TmAl3 (space group Pm-3m) | r2SCAN meta-GGA | CIELAB lightness 83 | CIELAB red-green coordinate a* -1 | b* -2 | chroma in the CIE L*a*b* colour space 2
NbPdAl<sub>2</sub> (space group P4/mmm) | r2SCAN meta-GGA | shortest Pd–Al bond length 2.63 angstrom | shortest Nb–Al bond length 2.88 angstrom
SrCaMn<sub>2</sub>O<sub>6</sub> (space group Pmc2<sub>1</sub>) | HSE06 hybrid DFT | calculated band gap E<sub>g</sub> 2.31 eV
BaCu2As2 (space group I4/mmm) | r2SCAN meta-GGA | stiffness coefficient c<sub>11</sub> 128 GPa | stiffness coefficient c<sub>13</sub> 52.4 GPa | stiffness coefficient c<sub>33</sub> 63.6 GPa | stiffness coefficient c<sub>44</sub> 38.8 GPa | stiffness coefficient c<sub>66</sub> 26.2 GPa
La4SnBiSe2 (space group P2/m) | r2SCAN+rVV10 | stiffness coefficient c<sub>11</sub> 98.4 GPa | stiffness coefficient c<sub>12</sub> 32.7 GPa | stiffness coefficient c<sub>13</sub> 43.9 GPa | stiffness coefficient c<sub>22</sub> 103 GPa | stiffness coefficient c<sub>23</sub> 46.9 GPa | stiffness coefficient c<sub>33</sub> 90.8 GPa
BaRu(BO<sub>3</sub>)<sub>2</sub> (space group R-3c) | r2SCAN meta-GGA | barium electric field gradient (V<sub>zz</sub>) -6.15 ×10²¹ V/m² | η<sub>Q</sub>(Ba) 0.00 | Ba NQCC (absolute value) 35.1 MHz | highest Ba NQR frequency 17.5 MHz | ruthenium electric field gradient (V<sub>zz</sub>) -21.0 ×10²¹ V/m² | η<sub>Q</sub>(Ru) 0.00
Y<sub>4</sub>RhSn<sub>8</sub> (space group Pmm2) | r2SCAN meta-GGA | elastic shear modulus 35.5 GPa | modulus of elasticity in tension 90.7 GPa | transverse contraction ratio 0.28 | crystal density 7.07 g cm⁻³ | bulk modulus 67.0 GPa | universal anisotropic index 0.25
Fe<sub>2</sub>CoNi<sub>8</sub> (space group C2/m) | r2SCAN meta-GGA | elastic shear modulus 99.6 GPa | modulus of elasticity in tension 258 GPa | transverse contraction ratio 0.30 | crystal density 8.98 g cm⁻³ | bulk modulus 212 GPa | universal anisotropic index 1.2
Ba<sub>5</sub>Sm<sub>8</sub>Mn<sub>4</sub>O<sub>21</sub> (space group I4/m) | r2SCAN+U | shortest Mn–O bond length 2.04 angstrom | shortest Sm–O bond length 2.33 angstrom | shortest Ba–O bond length 2.65 angstrom
Y<sub>2</sub>Ga<sub>3</sub>Al<sub>2</sub> (space group Cmcm) | r2SCAN meta-GGA | per-atom electron population of the occupied Y(4d) states 2.1 | occupied Y 4d band center relative to the Fermi level -2.21 eV | per-atom electron population of the occupied Ga(4s) states 1.0 | occupied Ga 4s band center relative to the Fermi level -7.18 eV | per-atom electron population of the occupied Ga(4p) states 2.4 | occupied Ga 4p band center relative to the Fermi level -3.12 eV
Ba<sub>2</sub>SrSbO<sub>6</sub> (space group Fm-3m) | r2SCAN meta-GGA | magnetization M 0.10 Bohr magnetons per atom
Hf2NbC3 (space group Pnma) | r2SCAN meta-GGA | reflectance trough wavelength 700 nm | dip reflectance 29 %
K<sub>2</sub>SnF<sub>6</sub> (dipotassium hexafluorostannate) (space group P4<sub>2</sub>/mnm), 119Sn Mössbauer effect | r2SCAN meta-GGA | δ(Sn) relative to CaSnO<sub>3</sub> or SnO<sub>2</sub> -0.28 mm/s | QS(Sn) -0.22 mm/s | tin electric field gradient (V<sub>zz</sub>) 2.57 ×10²¹ V/m² | η<sub>Q</sub>(Sn) 0.56
Ba<sub>4</sub>Ta<sub>2</sub>O<sub>9</sub> (space group P-3c1) | r2SCAN meta-GGA | band gap pressure coefficient 40.2 meV/GPa | calculated volume deformation potential of the band gap a<sub>V</sub> -3.14 eV | bulk modulus 78.0 GPa
Hf4AgIn (space group Cmmm) | r2SCAN meta-GGA | ρλ figure of merit along the worst transport axis 24.1 ×10⁻¹⁶ Ω m²
KAuO (space group I4/mmm) | HSE06 hybrid DFT | calculated band gap E<sub>g</sub> 2.77 eV
Mg<sub>5</sub>Rh<sub>2</sub> (space group R-3m) | r2SCAN meta-GGA | density of states at the Fermi level 0.25 per eV per atom
RhPd3Cu12 (space group P4/mmm) | r2SCAN meta-GGA | E<sub>form</sub> -0.06 eV per atom
CaSc<sub>2</sub>Mg<sub>3</sub> (space group P4/mmm) | r2SCAN meta-GGA | density of states at the Fermi level 0.71 per eV per atom
Ba<sub>2</sub>SrTaO<sub>6</sub> (space group C2/m) | r2SCAN meta-GGA | density of states at the Fermi level 0.64 per eV per atom
HfV<sub>2</sub>Al<sub>4</sub> (space group I4/mmm) | r2SCAN meta-GGA | unscreened Drude plasma frequency ħω_p 1.98 eV | unscreened plasma energy (minimum over polarisation directions) 1.47 eV | lowest plasmon excitation energy 17.20 eV | fraction of incident sunlight absorbed by an opaque specimen 47 % | T<sub>lum</sub> (film thickness 10 nm) 19 % | hyperbolic window width 0.00 eV
Ca<sub>2</sub>Rh<sub>4</sub>PtB<sub>4</sub> (space group Fmmm) | r2SCAN meta-GGA | imaginary part of the interband dielectric function at 0.5 eV 13 | imaginary part of the interband dielectric function at 0.75 eV 21 | imaginary part of the interband dielectric function at 1 eV 25 | imaginary part of the interband dielectric function at 1.25 eV 25 | imaginary part of the interband dielectric function at 1.5 eV 40 | imaginary part of the interband dielectric function at 2 eV 19
K6Mg2O5 (space group C2/m) | r2SCAN meta-GGA | calculated band gap E<sub>g</sub> 2.24 eV
PuHBr<sub>4</sub> (space group P-1) | r2SCAN+rVV10 shifted to the HSE06 gap | long-wavelength index of refraction 1.83 | ε<sub>inf</sub> 3.36 | index of refraction at 589 nm 1.87 | Δn (long-wavelength limit) 0.163 | double refraction for 589 nm light 0.176 | Abbe no. 28